crystal; case; theory; remark; log10 of the rate constant in cm³ molecule⁻¹ s⁻¹ (100 °C, high-pressure limit); log10 of the rate constant in cm³ molecule⁻¹ s⁻¹ (200 °C, high-pressure limit); log10 of the rate constant in cm³ molecule⁻¹ s⁻¹ (300 °C, high-pressure limit); log10 of the rate constant in cm³ molecule⁻¹ s⁻¹ (400 °C, high-pressure limit)
WF6 + SiH2I2 → WF5I + SiH2FI (gas-phase ligand exchange); -; transition-state theory with Eckart tunneling on PW6B95-D3(BJ)//ωB97X-D3(BJ); not checked against measurements; -30.9; -27.6; -25.3; -23.8
the gas-phase reaction RuO4 + Si(CH3)(OSiH3)3 → RuO3(OSi(OSiH3)3)(CH3); "second reactant: a molecular model of a methyl; surface modeled: a low-k organosilicate"; transition-state theory with Eckart tunneling on ωB97M-V//ωB97X-D3(BJ); "not checked against measurements; spin-contaminated"; -48.4; -41.3; -36.6; -33.3
MoO2I2 + SiH2Cl2 → MoO2ClI + SiH2ClI (gas-phase ligand exchange); -; transition-state theory with Eckart tunneling on r2SCAN-D4//ωB97X-D3(BJ); not checked against measurements; -30.7; -27.4; -25.2; -23.7
gas-phase reaction Al(CH3CH(CH3)O)(CH3)2 + SiH(NH2)3 → AlH(CH3)2 + Si(NH2)3(OCH(CH3)2); "second reactant: a molecular model of a hydride on nitride; surface modeled: silicon nitride"; transition-state theory with Eckart tunneling on r2SCAN-D4//ωB97X-D3(BJ); "not checked against measurements; overstated, as the saddle lies below the reactants"; -15.9; -16.1; -16.3; -16.3